formula; space group; system; theory; remark; result
fluorite-type PtSn2; -; Ge on the Pt site, 1 of 8 replaced; DFT (PBEsol); doubtful; D(E) averaged from about 0.4 eV below to about 0.4 eV above EF 0.466 states/eV per atom
AlB2-type YSi2; -; Sn on the Y site, 1 of 8 replaced; r2SCAN+D3(BJ)-ATM; -; D(E) averaged from about 0.4 eV below to about 0.4 eV above EF 0.479 states/eV per atom
Ti4NiAl7; Immm, No. 71; -; DFT (PBEsol); -; D(E) averaged from about 0.4 eV below to about 0.4 eV above EF 0.563 states/eV per atom
YMn2Al5; I4/mmm, No. 139; neutral vacancy on the Al sublattice (13-fold site), 32 atoms/cell; HSE06 hybrid DFT; -; "D(E) averaged from about 0.4 eV below to about 0.4 eV above EF 0.346 states/eV per atom; spin polarization near EF -30.45 %; cell spin magnetic moment 28.33 Bohr magnetons; largest local magnetic moment (spin contribution) 3.943 Bohr magnetons"
MgIn5Se8; I-4m2, No. 119; neutral N in an interstitial position, 28 atoms/cell; DFT-LDA; -; D(E) averaged from about 0.4 eV below to about 0.4 eV above EF 0.138 states/eV per atom
Zr4NiCu; P4/mcc; -; DFT (PBEsol); -; "D(E) averaged from about 0.4 eV below to about 0.4 eV above EF 1.162 states/eV per atom; Voigt–Reuss–Hill shear modulus 23.80 GPa; isotropic Young's modulus in the Voigt–Reuss–Hill (VRH) scheme 67.09 GPa; C11 167.8 GPa; C12 112.7 GPa; C13 97.68 GPa"
W2RuCuAl4; Pmm2, No. 25; neutral Cu on the W site (12-fold site), 32 atoms/cell; WC; -; D(E) averaged from about 0.4 eV below to about 0.4 eV above EF 0.506 states/eV per atom
CaY2SnN; P4/mmm; neutral Y-on-Ca antisite, 30-atom cell; HSE06 hybrid DFT; -; D(E) averaged from about 0.4 eV below to about 0.4 eV above EF 0.390 states/eV per atom
Rh7In; Fm-3m, No. 225; neutral vacancy on the Rh sublattice (next to 12 Rh), 32 atoms/cell; DFT (PBEsol); -; D(E) averaged from about 0.4 eV below to about 0.4 eV above EF 1.110 states/eV per atom
Ru5Ni; R32, No. 155; Cu on the Ni site, 1 of 4 replaced; HSE06 hybrid DFT; -; D(E) averaged from about 0.4 eV below to about 0.4 eV above EF 0.701 states/eV per atom
ScPtPdIn; F-43m, No. 216; Ge on the In site, 1 of 8 replaced; DFT (PBEsol); -; D(E) averaged from about 0.4 eV below to about 0.4 eV above EF 0.481 states/eV per atom
In9Sn2Bi; P4/mmm, No. 123; neutral vacancy on the In sublattice (site 1 of 4), 24 atoms/cell; r2SCAN meta-GGA; -; D(E) averaged from about 0.4 eV below to about 0.4 eV above EF 0.519 states/eV per atom
Ag2CuSn; Pmmn, No. 59; -; DFT (PBEsol); -; D(E) averaged from about 0.4 eV below to about 0.4 eV above EF 0.272 states/eV per atom
Ta3Nb2C2N3; P3m1; Hf substituting for Ta (site 1 of 3), 1 in 12; r2SCAN+SOC; -; D(E) averaged from about 0.4 eV below to about 0.4 eV above EF 0.447 states/eV per atom
Au2InBi; P-6m2, No. 187; -; r2SCAN meta-GGA; -; D(E) averaged from about 0.4 eV below to about 0.4 eV above EF 0.362 states/eV per atom
ZrSe3; P21/m; Sn substituting for Se (site 2 of 3), 1 in 24; rVV10; -; D(E) averaged from about 0.4 eV below to about 0.4 eV above EF 0.141 states/eV per atom
pyrite-type IrO2; -; -; HSE06 hybrid DFT; -; D(E) averaged from about 0.4 eV below to about 0.4 eV above EF 0.530 states/eV per atom
Y2Pt2Sn; P4/mbm; Ni substituting for Pt, 1 in 12; BEEF-vdW; -; D(E) averaged from about 0.4 eV below to about 0.4 eV above EF 0.518 states/eV per atom
ordered PtS0.25Se1.75; P3m1, No. 156; P on the Se site (site 1 of 7), 1 of 21 replaced; vdW-DF-cx; -; D(E) averaged from about 0.4 eV below to about 0.4 eV above EF 0.224 states/eV per atom
Ti2AlN; P6_3/mmc, No. 194; -; OFR2; -; D(E) averaged from about 0.4 eV below to about 0.4 eV above EF 0.441 states/eV per atom
ordered InAs0.4Sb0.6; C2/m, No. 12; neutral Sb on the In site (site 1 of 3), 30 atoms/cell; r2SCAN meta-GGA; -; D(E) averaged from about 0.4 eV below to about 0.4 eV above EF 0.478 states/eV per atom
Co2Ni3Al5; P4/mmm, No. 123; neutral vacancy on the Co sublattice, 40 atoms/cell; DFT (PBEsol); -; "D(E) averaged from about 0.4 eV below to about 0.4 eV above EF 0.511 states/eV per atom; spin polarization near EF 0.28 %; cell spin magnetic moment 0.222 Bohr magnetons; largest local magnetic moment (spin contribution) 0.097 Bohr magnetons"
MgY3N; Pm-3m, No. 221; neutral vacancy on the Y sublattice, 40 atoms/cell; r2SCAN meta-GGA; -; D(E) averaged from about 0.4 eV below to about 0.4 eV above EF 0.774 states/eV per atom
CaFe2Al3; Cmcm; -; WC; -; "D(E) averaged from about 0.4 eV below to about 0.4 eV above EF 0.690 states/eV per atom; spin polarization near EF -26.67 %; largest local magnetic moment (spin contribution) 1.598 Bohr magnetons"
Mg3Pt12Ag; P4/mmm, No. 123; neutral vacancy on the Pt sublattice (site 1 of 5), 32 atoms/cell; r2SCAN meta-GGA; -; D(E) averaged from about 0.4 eV below to about 0.4 eV above EF 0.735 states/eV per atom
InB4Sb5; Cm, No. 8; -; HSE06 hybrid DFT; -; D(E) averaged from about 0.4 eV below to about 0.4 eV above EF 0.052 states/eV per atom
Zr3C2Sn; P6_3/mmc, No. 194; Mo on the Zr site (3-fold site), 1 of 18 replaced; HISS; -; D(E) averaged from about 0.4 eV below to about 0.4 eV above EF 0.273 states/eV per atom
MnRu2As; Fm-3m, No. 225; neutral vacancy on the Ru sublattice, 32 atoms/cell; DFT (PBEsol); -; "D(E) averaged from about 0.4 eV below to about 0.4 eV above EF 0.568 states/eV per atom; spin polarization near EF 75.23 %; cell spin magnetic moment 29.77 Bohr magnetons; largest local magnetic moment (spin contribution) 3.438 Bohr magnetons"
W3Ru; Pm-3n; Zr substituting for W, 1 in 24; HSE06 hybrid DFT; -; D(E) averaged from about 0.4 eV below to about 0.4 eV above EF 0.753 states/eV per atom
HfPdNiAl; P6_3mc, No. 186; -; HSE12s; -; D(E) averaged from about 0.4 eV below to about 0.4 eV above EF 0.437 states/eV per atom
TiMoAlN; P-3m1, No. 164; -; r2SCAN meta-GGA; -; D(E) averaged from about 0.4 eV below to about 0.4 eV above EF 0.599 states/eV per atom
W3Mo3RhPt; P-4m2; neutral Pt vacancy, 32-atom cell; DFT (PBEsol); -; D(E) averaged from about 0.4 eV below to about 0.4 eV above EF 0.985 states/eV per atom